Computed values

HSE06 predicts that Ca2ScRh7P3 (I-4m2) has a density of states within about 0.4 eV of the Fermi level of 0.444 states/eV per atom.

r2SCANh gives Ag2HgSiS4 (I-42m) a computed band gap of 1.46 eV.